Computed values

With r²SCAN, we obtain for a freestanding [100]-oriented nanowire, 0.45 nm in diameter, of tetragonal Ta2Si (space group I4/mcm, tetragonal) (6 atoms/cell, cell formula Ta4Si2) an average bond length change upon relaxation from the ideal cut of -4.6 % and a maximum internuclear distance across the wire of 3.4 angstrom.
With r²SCAN, we obtain for a freestanding [111]-oriented nanowire, 0.45 nm in diameter, of cubic AlOs (space group Pm-3m, cubic) (6 atoms/cell, cell formula Al3Os3) an average bond length change upon relaxation from the ideal cut of -0.1 % and a maximum internuclear distance across the wire of 3.0 angstrom.